First-principles data

r2SCAN+U predicts that Bi2NiRhO6 (space group P21/c) has a nearest neighbours (Rh–O) of 2.01 Å, a nearest neighbours (Ni–O) of 2.06 Å and a nearest neighbours (Bi–O) of 2.26 Å.
r²SCAN gives hexagonal V4GaAlN2 (space group P-6m2, no. 187) a nearest neighbours (V–N) of 2.00 Å, a nearest neighbours (V–Ga) of 2.69 Å and a nearest neighbours (V–Al) of 2.73 Å.